Within ωB97X-D3(BJ), the transition state of the gas-phase reaction MoCp2 + C6H5OH → MoH(OC6H5)Cp2 (singlet path; second reactant: a molecular model of a phenolic hydroxyl; surface modeled: an oxidised carbon mask, or a resist) is found to have a distance between the H and O atoms of the bond being broken of 1.27 Å, an order of the breaking hydrogen-oxygen bond from Mayer analysis of 0.39, a forming Mo–H bond length of 1.78 Å, a Mayer bond order (MBO) of the Mo–H bond being formed of 0.47, a forming Mo–O bond length of 2.26 Å and a Mayer bond order (MBO) of the Mo–O bond being formed of 0.28.

Within ωB97X-D3(BJ), an intermediate of the gas-phase silylation Ir(acac)(cod) + SiH2Cl2 → Ir(SiHCl2)(cod) + Hacac (singlet, whose only reacting bonds are the old Ir-O and the new Ir-Si; Hacac: acetylacetone (enol), acac: acetylacetonate, cod: 1,5-cyclooctadiene) is found to have a H–O distance (bond formed in the reaction) of 2.46 Å and a hydrogen-oxygen bond order from Mayer analysis for the bond that the reaction forms of 0.00.

Within ωB97X-D3(BJ), the reactant complex of the gas-phase reaction MoCp2 + Si(OH)2(OSiH3)2 → MoH(OSi(OH)(OSiH3)2)Cp2 (triplet; second reactant: a molecular model of a geminal silanol; surface modeled: silica) is found to have a distance between the H and O atoms whose bond is broken in the reaction of 0.97 Å, a MBO of the H–O bond that breaks in the reaction of 0.88, a Mo–H distance (bond formed in the reaction) of 2.67 Å, a molybdenum-hydrogen bond order from Mayer analysis for the bond that the reaction forms of 0.05, a Mo–O distance (bond formed in the reaction) of 3.62 Å and a molybdenum-oxygen bond order from Mayer analysis for the bond that the reaction forms of 0.00.